{"formula": "orthorhombic CaGeO3 perovskite", "case": "Na_Ca, substituted fraction x = 1/8", "xc": "HSE06", "calculated largest gap near EF [eV]": 3.751, "calculated HOMO-LUMO gap [eV]": 0.000}
{"formula": "Cu2CdSiSe4", "sg": "Pmn21", "case": "As_Si, substituted fraction x = 1/4", "xc": "PBEsol", "calculated largest gap near EF [eV]": 0.438, "calculated HOMO-LUMO gap [eV]": 0.000}
{"formula": "CdZn7O8", "sg": "P3m1", "xc": "HISS", "calculated largest gap near EF [eV]": 2.406, "calculated HOMO-LUMO gap [eV]": 2.406}
{"formula": "Cd2Zn3SSe4", "sg": "C2", "case": "neutral Se_S, 40-atom host supercell", "xc": "DD-PBE0", "calculated largest gap near EF [eV]": 2.114, "calculated HOMO-LUMO gap [eV]": 2.114}
{"formula": "Zn2Sn2P3Sb", "sg": "C2", "xc": "HSEsol", "calculated largest gap near EF [eV]": 1.074, "calculated HOMO-LUMO gap [eV]": 1.074}
{"formula": "wurtzite ZnSe", "sg": "P63mc", "experiment": "band gap = 2.8 eV (wurtzite, 300 K, direct)", "xc": "revPBE0", "calculated largest gap near EF [eV]": 3.036, "calculated HOMO-LUMO gap [eV]": 3.036}
{"formula": "ScBi2S4Br", "sg": "C2/m", "case": "Cl_Br, substituted fraction x = 1/6", "xc": "HSE12s", "remark": "doubtful: the step to a band edge, which was taken from another method's bands, may not hold here", "calculated largest gap near EF [eV]": 2.814, "calculated HOMO-LUMO gap [eV]": 2.814}
{"formula": "SrBi2Al2O7", "sg": "R32", "case": "Si substituting for Bi, 1 in 8", "xc": "DD-RSH-CAM", "calculated largest gap near EF [eV]": 3.901, "calculated HOMO-LUMO gap [eV]": 3.901, "total spin magnetic moment of the cell [Bohr magnetons]": 1, "maximum local spin moment [Bohr magnetons]": 0.223}